Simulation summary

[r2SCAN+rVV10] Au2SeCl2 [P-1]: volume = 23 Å³ per atom